DFT results

At the r2SCAN+rVV10//rev-vdW-DF2 level, the O-transfer step from adsorbed CCCHO to the Mo(111) surface, CCCHO* → CHCC* + O* (remark: not checked against measurements) shows a surface reaction energy ΔE, each adsorbate in its own cell of -0.93 eV.
At the rev-vdW-DF2 level, the elementary step Ta(NH)Br4* → TaNBr4* + H* on the N-terminated (10-11) surface of ε-phase TaN (remark: this method puts whole depositions too far uphill) shows a surface reaction energy ΔE, each adsorbate in its own cell of -0.89 eV.
According to RPBE//rev-vdW-DF2, the reaction SiF* → F* + Si* on Si/Ti-terminated C54-TiSi2(131) (axes a < b < c) (remark: not checked against measurements) has a surface reaction energy ΔE, each adsorbate in its own cell of -0.87 eV.
At the rev-vdW-DF2 level, the F-transfer step from adsorbed CF2C(O)CHC(CF2)O to the Cu(111) surface, CF2C(O)CHC(CF2)O* → CF2C(O)CHC(CF)O* + F* (remark: not checked against measurements) shows a surface reaction energy ΔE, each adsorbate in its own cell of 0.34 eV.
At the rev-vdW-DF2 level, the dissociation of Al(CH3CH(CH2)CH3)I2* into Al(CH3CH(CH2)CH3)I* and I* on Al-terminated Al3Ta(110) (remark: this method puts whole depositions too far uphill) shows a surface reaction energy ΔE, each adsorbate in its own cell of 0.25 eV.
At the rev-vdW-DF2 level, the reaction Rh(C2H4)2(Cp)* + H* → Rh(C2H4)2* + CpH* on Rh(211) (remark: this method puts whole depositions too far uphill; a pose with a barely broken bond is lower) shows a surface reaction energy ΔE, each adsorbate in its own cell of -1.34 eV.
According to optB88-vdW//rev-vdW-DF2, the reaction Ti(N(CH3)2)* + H* → Ti* + HN(CH3)2* on N/Ti-terminated TiN(100) (remark: this method puts whole depositions too far uphill) has a surface reaction energy ΔE, each adsorbate in its own cell of 0.63 eV.
At the r2SCAN+rVV10 level, the reaction Ru(EtCp)(dmpd) → C14H19Ru* + H* (by C-H scission; Ru(EtCp)(dmpd) = (2,4-dimethylpentadienyl)(ethylcyclopentadienyl)ruthenium) at a full inhibitor layer of pyridine (bound by pyridine → pyridine*; 2.5 per nm²), less one molecule per cell, on bare Ru(0001) surface (1.57 nm² periodic slab model) (remark: not checked against measurements) shows a reaction energy from the separated reactants to the adsorbed products of -1.83 eV.
According to rev-vdW-DF2, Co(PF3)(a) → Co(a) + PF3(a) on the CoSi2(111) surface terminated by Si (remark: this method puts whole depositions too far uphill) has a surface reaction energy ΔE, each adsorbate in its own cell of 0.54 eV.
At the optB88-vdW//rev-vdW-DF2 level, the surface reaction C2H2* + O* ⟶ CHC* + OH* on the Ir(211) slab (remark: not checked against measurements) shows a surface reaction energy ΔE, each adsorbate in its own cell of -0.02 eV.
According to HSE06-D3(BJ)//r2SCAN+rVV10, the reaction O-H* + Hf(NMe2)4 → O-Hf(NMe2)3* + HNMe2 (Hf(NMe2)4 = tetrakis(dimethylamido)hafnium) at a full inhibitor layer of acetic acid (bound by AcOH + OH* → C2H3O2* + H2O; 3.4 per nm²), less one molecule per cell, on amorphous SiO2 with 4.1 OH per nm² (1.45 nm² cell) (remark: not checked against measurements; one patch of a glass that a learned potential made; the slab has a lower form) has a reaction energy from the separated reactants to the adsorbed products of -2.29 eV and an overall reaction energy, separated reactants to separated products of -1.46 eV.
According to rev-vdW-DF2, the surface reaction Sc(cyclo[CCHCHCHCH])(ads) → Sc(ads) + cyclo[CCHCHCHCH](ads) on Al3Sc(111) (Al/Sc termination) (remark: this method puts whole depositions too far uphill) has a surface reaction energy ΔE, each adsorbate in its own cell of 1.20 eV.
At the r2SCAN on r2SCAN+rVV10 geometries level, the reaction Si-H + NH3 → Si-NH2 + H2 of one molecule with one Si-H bond in a-SiN:H ([H] = 20 at.%, cell composition Si44N62H26) (single 1.48 Å bond chosen as typical, d(Si–H) = 1.48 Å and d(Si–N) = 1.71, 1.75, 1.75 Å at the attacked Si, leaving H coordinated to 1 Si) (remark: the same calculation in r2SCAN+rVV10 missed its lab check on reaction energies; the glass is a bond-switching model) shows a net reaction energy (zero at infinitely separated molecule and glass, byproduct evolved as free gas, exothermic negative) of -0.25 eV.
At the r2SCAN+rVV10//rev-vdW-DF2 level, the surface reaction WHO2Cl* + H* ⟶ WO2Cl* + H2* on the W(110) slab (remark: this method puts whole depositions too far uphill) shows a surface reaction energy ΔE, each adsorbate in its own cell of 0.59 eV.
According to optB88-vdW//rev-vdW-DF2, the reaction Pt(CH3)(CO)2* → Pt(CO)2* + CH3* on Si-terminated PtSi(011) (axes b < a < c) (remark: this method puts whole depositions too far uphill) has a surface reaction energy ΔE, each adsorbate in its own cell of -1.59 eV.
At the r2SCAN+rVV10 level, the reaction [C6H13S]* + Hf(NMe2)4 → NMe2* + [C6H13S]Hf(NMe2)3 (Hf(NMe2)4 = tetrakis(dimethylamido)hafnium) at a full inhibitor layer of hexanethiol (bound by HexSH + OH* → C6H13S* + H2O; 4.2 per nm²), less one molecule per cell, on amorphous HfO2 with 6.7 OH/nm² (1.19 nm² periodic slab model) (remark: not checked against measurements; in the adsorbed product the ligand only bridges to the surface; one patch of a glass that a learned potential made) shows a reaction energy from the separated reactants to the adsorbed products of 0.00 eV.